Computed values

Compound & Symmetry & System & Theory & Remark & Result \\
\hline
BCl(NH2)⁻ formation by gas-phase elimination of atomic Cl from BCl2(NH2)⁻ & - & - & ωB97M-V//ωB97X-D3(BJ) & not checked against measurements; the ion is at best metastable; a dipole-bound anion wouldn't show in this basis & energy of dissociation at 0 K 3.78 eV \\
the gas-phase oxidative addition RhCl(CO)2 + Si2H6 → Rh(SiH3)2Cl(CO)2 & - & - & ωB97X-D3(BJ) & - & net charge on the Rh atom in reactant 1 by Hirshfeld partitioning 0.27 e; bond length r(Si–Si) for the reacting bond of reactant 2 2.33 Å; second-reactant Si–Si Mayer bond order for the bond that reacts 0.95; Hirshfeld partial charge on Si at the reaction site of the second reactant 0.2 e \\
e + PtOCl → Cl + PtO+ + 2e (dissociative ionization, gas phase) & - & - & B2GP-PLYP-D3(BJ)//ωB97X-D3(BJ) & not checked against measurements; a ground state's spin is unsure & thermodynamic threshold energy at 0 K 13.17 eV \\
SiHCH3(ads) → CH3(ads) + SiH(ads) on C54-phase TiSi2(111) with Si termination & - & - & optB88-vdW//rev-vdW-DF2 & the same calculation in rev-vdW-DF2 missed its lab check & Ea from the adsorbed reactant 1.42 eV \\
surface step AlCl3* + ScCl3* → AlCl4* + ScCl2* on the Al/Sc-terminated (111) face of Al3Sc & - & - & optB88-vdW//rev-vdW-DF2 & the same calculation in rev-vdW-DF2 missed its lab check; only an estimate, as no saddle converged; further bonds break past the saddle; the top lies below the separated reactants or products & transition-state energy relative to the separately adsorbed reactants 0.37 eV \\
the (312) twin boundary in β-Sn & - & - & r²SCAN & not checked against measurements & work of cohesion of the perfect crystal across the grain-boundary planes 1.02 J m-2 \\
tetragonal P42/nmc ZrO2 co-doped with Ta on 12.5% of cation sites and N on 6.25% of anion sites & - & fully relaxed Zr28Ta4O60N4 supercell, one special quasi-random structure & r²SCAN+rVV10 & - & effective coordination number around Ta 4.9; average length of bonds to Ta 1.970 Å; effective coordination number around Zr 6.5; average length of bonds to Zr 2.147 Å; effective coordination number around O 3.1; average length of bonds to O 2.126 Å \\
gas-phase abstraction MoHCp(CO)3 + H → MoCp(CO)3 + H2 & - & - & PBE0-D3(BJ)//ωB97X-D3(BJ) & the same calculation in ωB97M-V missed its lab check on transition metals' reaction enthalpies & enthalpy of reaction at 298 K -137.1 kJ/mol \\
ruthenium interstitial in amorphous Si4O5N2 & - & charge state -1, EF at midgap, averaged over the lowest-energy site of each cell & PBEsol on r²SCAN geometries & not checked against measurements; a learned potential made the glass & E_sol (ref. bulk Ru) 3.88 eV; solution energy relative to a free Ru atom -3.88 eV \\
dititanium nitride & P4_2/mnm & Mn diffusing by the vacancy mechanism, on the Ti sublattice, in a pair with one Ti vacancy & r²SCAN & not checked against measurements & Eb(solute–vacancy), with Eb > 0 for attraction 0.29 eV \\
AlMe3 adsorbed on bare Cu2O(111) & - & molecular adsorbate, areal density 0.81 nm⁻² & r²SCAN+rVV10 & at best metastable, as a reacted form is lower in r2SCAN+rVV10 & surface deformation energy 0.69 eV; energy cost of distorting the adsorbate from its free geometry to its adsorbed geometry 1.69 eV; interaction term of the adsorption energy, with adsorbate and surface in their deformed geometries -4.80 eV; nonlocal dispersion contribution to the adsorption energy -0.41 eV \\
isolated neutral Rb–Ag diatomic system & - & lowest-energy state found, classical scattering from the repulsive branch, as a function of c.m. collision energy & scalar-relativistic r²SCAN & not checked against measurements & transport cross section at 100 eV 4.80 Å²; transport cross section at 300 eV 3.07 Å²; transport cross section at 1000 eV 1.75 Å²; transport cross section at 3000 eV 0.911 Å² \\
rock-salt MgO supercell with 1 of its 16 Mg atoms replaced by Be & - & (111) film, 0% epitaxial strain, R3m structure & r²SCAN+rVV10 & not checked against measurements & fractional contribution of oxygen to the valence band edge 0.98; fractional contribution of oxygen to the conduction band edge 0.50; fractional contribution of magnesium to the conduction band edge 0.43; fractional contribution of beryllium to the conduction band edge 0.07 \\
planar-constrained hexagonal h-GaN with 4.17% of the cations replaced by Li and 8.33% by Zr & - & fully relaxed Ga42Zr4Li2N48 supercell, one special quasi-random structure & r²SCAN & not checked against measurements & a lattice parameter 3.346 Å; c-axis length 4.725 Å \\
gas-phase abstraction pathway from SiBr4 + CH3 to SiBr3 + CH3Br & - & - & ωB97X-D3(BJ) & - & reacting Si-Br bond length in reactant 1 2.18 Å; MBO of the reacting Si–Br bond in reactant 1 1.26; net charge on the Si atom in reactant 1 by Hirshfeld partitioning 0.25 e \\
amorphous InGaZnO4 (cooled at 270 K/ps) & - & Zn atom (neighbours O at 1.95, 1.97 and 1.98 Å; nearest metal Zn at 2.69 Å; 1.92 Å from the defect) at an O vacancy (charge +1; the missing O was bonded to 2 In and 2 Zn; nearest metals Zn at 1.9 Å, In at 2.2 Å, In at 2.3 Å, Zn at 2.5 Å and Zn at 3.2 Å) & r²SCAN & not checked against measurements; a learned potential made the glass; the isotropic part lacks core polarization; this form is never the stable one in HSE06 & zinc-67 isotropic hyperfine constant 146 MHz; smallest-magnitude principal value of the ⁶⁷Zn hyperfine tensor 139 MHz; ⁶⁷Zn HFC tensor principal value of intermediate magnitude 140 MHz; largest-magnitude principal component of the zinc-67 hyperfine interaction 158 MHz \\